Calculated properties

1. CoC4N2H4Cl2 (space group #65): r2SCAN+rVV10 density 2.38 g/cm³
2. Sr2Ag3In4Al (space group #115): r2SCAN meta-GGA density 6.49 g/cm³
3. Mn3Cr9S16 (space group #160): r2SCAN meta-GGA density 3.69 g/cm³
4. CdC10N2H8I2 (space group #65): r2SCAN+rVV10 (remark: elastically unstable) density 2.73 g/cm³
5. Ba2Ti2F11 (space group #154): r2SCAN+U density 4.36 g/cm³
6. MgIrPdSn (space group #216): r2SCAN meta-GGA (remark: elastically unstable) density 11.3 g/cm³
7. V2NiPt3 (space group #25): r2SCAN meta-GGA density 15.1 g/cm³
8. Ta2Co2Rh (space group #127): r2SCAN meta-GGA density 13.9 g/cm³
9. BaScO(AsO4) (space group #15): r2SCAN meta-GGA (remark: elastically unstable) density 4.75 g/cm³
10. Sc8Sn (space group #139): r2SCAN meta-GGA density 3.64 g/cm³
11. Ba2ZnIn3Al4 (space group P-4m2): r2SCAN meta-GGA density 5.14 g/cm³
12. LaPtZn2Ge (space group #44): r2SCAN meta-GGA density 9.25 g/cm³
13. La2AuGa4Al3 (space group #115): r2SCAN meta-GGA density 6.77 g/cm³
14. Pu5Os3 (space group #140): r2SCAN meta-GGA density 17 g/cm³; vs measured: density = 17.48 g/cm³ (W5Si3 type, X-ray density)
15. Zr(SeO3)2 (space group P-3m1): r2SCAN+rVV10 density 4.09 g/cm³; vs measured: Zr(SeO3)2 (phase not stated): density = 4.3 g/cm³
16. copper(II) niobate (space group #12): r2SCAN meta-GGA density 5.27 g/cm³; vs measured: CuNb2O6 (phase not stated): density = 5.6 g/cm³
17. SrBi2F11 (space group #72): r2SCAN meta-GGA density 4.99 g/cm³
18. Ba4Sr3Mg2 (space group #12): r2SCAN meta-GGA density 3.08 g/cm³
19. La4Y3 (space group #71): r2SCAN meta-GGA density 5.34 g/cm³
20. Ti2CrNiIr2Ga2 (space group #115): r2SCAN meta-GGA density 11 g/cm³
21. Hg4Te3Se (space group #31): r2SCAN+rVV10 density 7.89 g/cm³
22. Mg3Ni4Ga (space group #139): r2SCAN meta-GGA density 5.96 g/cm³
23. NaGa(SeO3)2 (space group #62): r2SCAN meta-GGA density 4.43 g/cm³
24. Ca2Ni3PdSb4 (space group P-4m2): r2SCAN meta-GGA density 6.93 g/cm³